Calculated properties

[PET-OMAD-S (machine-learned potential)] rhombohedral TaW2B6 in R-3m, under uniaxial strain of -0.5% in the [11-20] direction: elastic strain energy = 0.313 meV per atom, stress along the uniaxial loading direction (positive for tension) = -2.269 GPa
[PBEsol] monoclinic TaTiSi4 in Cm: volume per atom = 15.4 Å^3/atom